{"formula": "lanthanum actinium fluoride LaAcF6", "sg": "Pmmn, no. 59", "xc": "r²SCAN+rVV10", "total magnetic moment per atom [μB per atom]": 0.00}
{"formula": "sodium carbide Na2C2", "sg": "C2/m, no. 12", "case": "start: r²SCAN", "xc": "G0W0 from r²SCAN", "lowest direct QP gap from one-shot GW starting from r2SCAN [eV]": 6.78, "Eg,dir − Eg (G0W0 on r2SCAN) [eV]": 0.01}